gaseous TiH2I2
functional: ωB97X-D3(BJ)
dipole moment: 0.07 D

gaseous RhH(PH2)Cl(CO)2
functional: ωB97X-D3(BJ)
remark: a species has a lower, rearranged form
dipole moment: 4.47 D

gaseous RhH(EtCp)(PH2)(CO)
functional: ωB97X-D3(BJ)
dipole moment: 3.02 D

Re–Ir pair (neutral atoms, isolated), sign convention: + for a positive Ir end, state: lowest found
functional: scalar-relativistic r²SCAN
electric dipole moment at an internuclear distance of 0.45 Å: -0.81 D
electric dipole moment at an internuclear distance of 0.5 Å: -1.26 D
electric dipole moment at an internuclear distance of 0.6 Å: -1.65 D
electric dipole moment at an internuclear distance of 0.7 Å: 0.63 D
electric dipole moment at an internuclear distance of 0.8 Å: 0.66 D
electric dipole moment at an internuclear distance of 0.9 Å: -1.60 D

gaseous Cr(CH2tBu)4 (CH2tBu has SMILES CC(C)(C)[CH2-]), from the crystal with space group Pbca, 8 formula units per primitive cell, an ordered model of a disordered crystal
functional: rev-vdW-DF2
dipole moment: 0.00 D
average Cr–C bond length: 1.995 angstrom

gaseous Os(C11H17)(C7H5F6) (C11H17 has SMILES CCc1c(C)c(C)[c-](C)c1C, C7H5F6 has SMILES C=C(C=C([CH2-])C(F)(F)F)C(F)(F)F), from the crystal with space group P21, 2 formula units per primitive cell, hypothetical packing copied from the Ru analogue
functional: rev-vdW-DF2
dipole moment: 4.62 D
average Os–C bond length: 2.204 angstrom

gaseous Sr(hmds)2(tmeda), from the C2/c structure with 2 formula units per primitive unit cell
functional: rev-vdW-DF2
dipole moment: 8.54 D
average Sr–N bond length: 2.604 angstrom

gaseous PMe2(tBu), name: (tert-butyl)dimethylphosphine
functional: ωB97M-V without VV10//ωB97X-D3(BJ)
dipole moment: 1.19 D